{"compound": "gaseous ZnMe(SMe)", "system": "name: (methanethiolato)(methyl)zinc", "method": "r2SCAN-D4//ωB97X-D3(BJ)", "remark": "not checked against measurements", "ionisation energy (vertical) [eV]": 8.58, "adiabatic ionization energy (AIE) [eV]": 8.44}
{"compound": "amorphous In-Ga-Zn oxide (In:Ga:Zn = 1:1:4)", "system": "Zn atom (bonded to 5 O; 3.85 Å from the defect) at an O vacancy holding one H (charge +1; as H on metal; the missing O was bonded to 2 Ga and 1 Zn; nearest metals Zn at 1.9 Å, Ga at 1.9 Å, Ga at 1.9 Å, Ga at 3.2 Å and Ga at 3.4 Å)", "method": "HSE06 on r2SCAN geometries", "remark": "such values missed their lab check; a learned potential made the glass; the sign means little, as η is near 1", "QCC C_Q for Zn-67 [MHz]": -31.0}
{"compound": "intermediate in the aqueous cleavage of the In-O bond of In(OH)F(H2O)-OIn(OH)2(H2O) (a cluster model of In2O3) by HF with H3O⁺", "system": "3 further explicit waters, etchant at 1 mol/L, its parts already together, a path on which the metal first binds the new group; at this point: with the bond whole and a new group other than water on the metal", "method": "B3LYP-D4/C-PCM", "In–O(leaving group) distance [Å]": 2.173}
{"compound": "β-Si3N4(10-10) with 4.5 NH2 and 4.5 NH per nm²", "system": "etch step (*N)3Si(NH2) + HF(g) + NH3(g) → (*N)3SiF + NH3(g) + NH3(g) (HF replacing NH2, with NH3 as the proton's relay), 1.32 nm² cell", "method": "r2SCAN+rVV10", "length of the newly formed Si–F bond in the product [Å]": 1.62}
{"compound": "nitrogen substituting for oxygen in amorphous InGaZnO4 with a low density of 4.75 g/cm³", "system": "threefold O site in the pristine host, with Ga at 1.80 Å and Zn at 1.91 and 2.10 Å", "method": "r2SCAN", "remark": "a learned potential made the glass; not checked against measurements, and a related check on crystals missed; a single hole may be bound too weakly; one site in one model", "effective U parameter (correlation energy) [eV]": 1.10}
{"compound": "freestanding (10-10)-oriented film of wurtzite ZnO (P63mc, 6 cation layers thick)", "system": "2×1 slab, +1 O (as peroxide) per surface per 34 Å² cell", "method": "one-shot HSE06 on r2SCAN+rVV10 orbitals and geometries", "remark": "not checked against measurements", "surface formation energy (mean of both faces, relative to the crystal and free O2 at 0 K) [J/m²]": 1.53, "energy relative to bulk wurtzite (P63mc) and isolated O2 at 0 K [meV per cation]": 267.0, "ΔE_rxn for bare film + O2 → surface peroxide, per O added (negative if exothermic) [eV]": 1.089, "ΔIP vs. bare film (bulk VBM reference, mean of both surfaces) [eV]": 0.95}
{"compound": "reaction SiCl3Br(g) + e⁻ → SiCl3⁺(g) + Br(g) + 2e⁻", "method": "B2GP-PLYP-D3(BJ)//ωB97X-D3(BJ)", "remark": "not checked against measurements", "thermodynamic threshold energy at 0 K [eV]": 11.70}
{"compound": "monoclinic ZrO2", "space_group": "P21/c", "system": "W on Zr's site, charge +2", "method": "r2SCAN", "remark": "such values missed their lab check", "O 1s BE(defective) − BE(pristine), initial state only, single atom, higher-valued of 2 kinds of site at 2.2 Å from the defect centre [eV]": 0.72, "O 1s initial-state CLS (binding-energy scale, perfect-crystal reference) of one atom at a distance of 3.7 Å from the defect centre [eV]": 0.32}
{"compound": "cubic molybdenum", "space_group": "Im-3m, #229", "system": "freestanding NW (wire axis ∥ [111], D = 1.18 nm), 19-atom repeat unit, axial transport at 300 K", "method": "r2SCAN", "remark": "not checked against measurements", "ballistic conductance at -0.2 eV relative to the Fermi level [G₀]": 15.7, "ballistic conductance at -0.1 eV relative to the Fermi level [G₀]": 16.7, "ballistic conductance at +0.1 eV relative to the Fermi level [G₀]": 19.6, "ballistic conductance at +0.2 eV relative to the Fermi level [G₀]": 23.1}
{"compound": "a-HfO2 with a surface OH coverage of 6.7 per nm²", "system": "reaction [C6H5S]* + Hf(NMe2)4 → NMe2* + [C6H5S]Hf(NMe2)3 (Hf(NMe2)4 = tetrakis(dimethylamido)hafnium) at a full inhibitor layer of benzenethiol (bound by PhSH + OH* → C6H5S* + H2O; 4.2 per nm²), less one molecule per cell,, 1.19 nm² periodic slab, gas held at 10 Pa", "method": "transition-state theory on optB88-vdW//r2SCAN+rVV10", "remark": "not checked against measurements; one patch of a glass that a learned potential made; the separated products may be too high; with estimated vibrations", "log10 of the first-order rate constant for desorption of the gaseous product in s⁻¹ at 250 °C": 12.8}
{"compound": "imidazole adsorbed on α-cristobalite SiO2(101) with 4.9 single silanols per nm²", "system": "intact molecule, surface coverage 0.61 nm^-2", "method": "r2SCAN+rVV10", "net Bader charge of the adsorbate [e]": 0.08, "vacuum-level change caused by the adsorbate [eV]": -0.16}
{"compound": "monoclinic HfO2(010) between TiN(001) electrodes", "system": "O atom (bonded to 3 Hf at 2.06 to 2.18 Å; 4.4 Å into the monoclinic HfO2(010) from the electrode's outer plane) in a stack", "method": "PBEsol ΔSCF on r2SCAN geometries", "remark": "atoms' shifts narrowly missed their lab check; one small model of the interface; the stack has a lower, rebuilt form; the shift's zero is unsure by a few tenths of an eV", "O 1s BE shift (reference: mean peak position in monoclinic HfO2(010), 3–5.5 Å from the metal) [eV]": 0.29, "initial-state part of ΔE_B(O 1s) w.r.t. the mean E_B of sites 3–5.5 Å from the metal in monoclinic HfO2(010) [eV]": 0.24, "screening-induced part of the O 1s BE shift (total minus initial-state) relative to the mean line 3 to 5.5 Å from the metal in monoclinic HfO2(010) [eV]": 0.05}